- CsCoZrF7 (space group Cmcm): r²SCAN net magnetization 0.3 μ_B/atom